Computed values

Crystal  Space group  Functional  Enthalpy of formation [eV per atom]  measured
Au12Bi16La11Sc  P-4  PBEsol  -0.82  -
tetragonal La2CoO4  I4/mmm  r2SCAN+U  -3.02  -
BNbPd  Pnma  r2SCAN  -0.45  -
CdCu2GeS4  Pc  r2SCAN+rVV10  -0.51  -
B8 BaO  -  r2SCAN  -2.75  BaO (NaCl type, Fm-3m): formation enthalpy -553.5 kJ/mol, or -2.868 eV/atom (298 K)
Ba2O3Pb  P21/c  r2SCAN  -2.31  -
In4S2Se3  C2/m  r2SCAN+rVV10  -0.65  -
CoFe3Ga  Cm  r2SCAN+rVV10  -0.12  -
CuTa2  I4/mcm  PBEsol  0.03  -
Ti2TaMo2  R-3m  r2SCAN  -0.14  -
Pt3Bi4Se2  P31m  r2SCAN+rVV10  -0.28  -
CrFeMgO4  P4122  r2SCANh  -2.45  -
corundum-type In2O3  R-3c  r2SCAN  -1.83  formation enthalpy -925.92 kJ/mol, or -1.9193 eV/atom (α, 298 K)
F5K2Mo  Pnma  r2SCAN+rVV10  -2.89  -
Ba11Sb10  Immm  r2SCAN+rVV10  -1.26  -
BaMg26Se27  Fm-3m  r2SCANh  -1.51  -